Calculated properties

Formula  Symmetry  System  Functional  Remark  Result
reaction Sr(OH)₂(g) + e⁻ → Sr(OH)⁺(g) + OH⁻(g) + e⁻  -  -  r2SCAN-D4//ωB97X-D3(BJ)  not checked against measurements  thermochemical threshold energy at 0 K 7.75 eV
CHCH(C)O adsorbed on Ir(211)  -  -  rev-vdW-DF2  -  shortest bond from adsorbate C to surface Ir 1.95 Å; shortest bond from adsorbate O to surface Ir 1.97 Å; longest C-C bond length within the adsorbate 1.54 Å; C-H bond length within the adsorbate 1.10 Å; C-O bond length within the adsorbate 1.41 Å
reaction Cu(hfac)(cod)* + H* → Cu(cod)* + Hhfac* on Al-terminated θ-CuAl2(001)  -  Hhfac: hexafluoroacetylacetone (enol), cod: 1,5-cyclooctadiene, hfac: hexafluoroacetylacetonate  r2SCAN+rVV10//rev-vdW-DF2  the same calculation in rev-vdW-DF2 missed its lab check; a bond is so stretched that an adsorbate may be little more than its pieces; the barrier may be far too high, as the path may not begin at the reactant's lowest pose; only an estimate, as no saddle converged  activation barrier from the separately adsorbed reactants 0.54 eV
HfO₂:Sc (Pca2₁, 12.5% cation-site substitution, 3.12% of O sites vacant for charge balance)  -  Hf₂₈Sc₄O₆₂ SQS (one configuration), (001) film, in-plane strain -2% biaxial, single domain, long axis labelled 1, polarization axis labelled 3 with its sense taken from the fluorite parent  DFT (LDA)  not checked against measurements  piezoelectric constant e33 -0.62 C/m²; piezoelectric constant e31 -0.14 C/m²; piezoelectric constant e32 -1.14 C/m²; piezoelectric constant e15 0.18 C/m²; piezoelectric constant e24 0.70 C/m²
V_O–2H complex in amorphous InGaZnO₄ (quench rate 270 K/ps)  -  at EF = E_CBM, against ½O₂ and ½H₂  DFT-r2SCAN  a learned potential made the glass; not checked against measurements  standard deviation over sites of the formation energy (charge +2) 0.54 eV; standard deviation over sites of the formation energy (charge 0) 0.69 eV
the reaction CH2C(C)CH* → CH2C(C)C* + H* on Ru(10-15)  -  -  harmonic transition-state theory on r2SCAN+rVV10//rev-vdW-DF2  the same calculation in rev-vdW-DF2 missed its lab check on barriers  log10 of the forward rate constant in s⁻¹ (200 °C) 9.4; log10 of the forward rate constant in s⁻¹ (300 °C) 10.1; log10 of the forward rate constant in s⁻¹ (400 °C) 10.6; log10 of the backward rate constant in s⁻¹ (300 °C, per site at unit coverages) 6.9
wurtzite-structure ZnO with 33.3% of its cation sites occupied by Mg  -  Zn₃₂Mg₁₆O₄₈ SQS (one configuration), (0001) film strained biaxially by -3%, homogeneous +P to -P or reverse switching through the layered hexagonal structure  HSE06 on r2SCAN+rVV10 geometries  -  computed band gap (at the transition state) 3.1 eV
β-gallium sesquioxide  C2/m, no. 12  manganese-for-gallium substitution (Mn(Ga)), 6-fold O-coordinated Ga site, mean distance 2.00 Å, total magnetic moment 4 μB for q = 0 and 5 μB for q = -1  DFT-r2SCAN  from an extrapolated curve; such barriers missed their lab check, and real ones can be far lower  classical capture barrier from the configuration-coordinate curves (electron capture at charge 0) 0.23 eV; Marcus capture barrier (electron capture at charge 0) 0.22 eV
layered hexagonal (held flat) ZnO with Li on 16.7% of the cation sites and B on 16.7% of the cation sites  -  stress-free, one quasi-random Zn32Li8B8O48 cell  r2SCAN+rVV10  -  mean Bader charge of Zn 1.30 e; mean Bader charge of Li 0.90 e; mean Bader charge of B 2.42 e; mean Bader charge of O -1.42 e
nitrogen substituting for oxygen in amorphous indium gallium zinc oxide (In:Ga:Zn = 4:2:3)  -  avg. over sites  HISS  a learned potential made the glass; not checked against measurements, and a related check on crystals missed; the sites that gave a value needn't be typical  reaction energy of filling the O vacancy (negative if favourable) (from ½N2, charge +2 when empty and -1 when filled, Fermi level at the conduction band minimum) -0.63 eV
corundum (aluminum(III) oxide)  -  hydrogen-for-oxygen substitution (H(O)), 1×10²⁰ cm⁻³ of defects in the +1 charge state, neglecting phonon-carrier scattering  HSE06 (partly with r2SCAN force constants) + T-matrix and Boltzmann transport  the same calculation in r2SCAN missed its lab check on dopants that give free carriers; the defect's scattering is probably a little low  lattice thermal conductivity at 300 K (perpendicular to c) 33.6 W/(m K); lattice thermal conductivity at 300 K (along c) 35.3 W/(m K)
IrAl  Pm3̄m, no. 221  unsupported nanowire of diameter 1.85 nm with its axis along [100], made, 60 atoms per unit cell, composition Al₃₀Ir₃₀, T = 300 K, transport along the wire axis  PBEsol + non-self-consistent spin-orbit coupling on rescaled r2SCAN geometries  not checked against measurements; the k-mesh may miscount a channel  ballistic conductance 21.8 G₀; ballistic conductance per cross-sectional area 0.630 ×10¹⁵ S/m²; ratio to the bulk's ballistic conductance per area 1.93; ratio to the bulk's conductivity (at the same constant relaxation time) 1.52